First-principles data

With PBE+SOC, we obtain for the SnPb (100) surface (Pmma) (film thickness 4.7 Å) (remark: doubtful: it includes the strain energy of another functional's geometry) a specific surface energy of 0.2 J/m2.
With r2SCAN meta-GGA, we obtain for B19 PtTi a N(E) within ~0.4 eV of E$_{F}$ of 0.881 states/eV per atom.
With PBE+D3(BJ), we obtain for neutral V$_\text{Si}$ (site 5 of 7) in SnSi$_{7}$C$_{8}$ (Pm) (relative to the pure elements, supercell of 32 atoms) (remark: doubtful: it includes the strain energy of another functional's geometry) a formation enthalpy of 6.6 eV.
Calculations on Sn$_{2}$ZrGeO$_{8}$ (I$\bar{4}$) with rigid-ion Morse (force field) yield a mean atomic volume of 11 Å³ per atom.
Calculations on a sheet of Sn$_{4}$Se$_{5}$S$_{3}$ (Cm) (2 ML) with r2SCAN+D3(BJ)-ATM (remark: doubtful) yield an electron affinity of 5.3 eV.
Calculations on Hg$_\text{Al}$ in AlInSc$_{3}$N$_{5}$ (R3m) (1/4 substitution) with DFT-LDA yield a lattice parameter a of 3.159 Å, a unit-cell edge length c of 37.91 Å, an average distance from the dopant site to its 6 nearest neighbors of 2.301 Å and a relative change in volume per atom of 2.490 %.
With r2SCAN meta-GGA, we obtain for Y$_{2}$La$_{4}$O$_{9}$ (C2/m) (remark: doubtful: it includes the strain energy of another functional's geometry) an E$_{form}$ of -3.8 eV/atom.
With DFT (PBE), we obtain for AlAu (P2$_{1}$/m) a computed band gap of 0.0 eV. When it is measured, the band gap is 0 eV (monoclinic B31, metallic, no gap).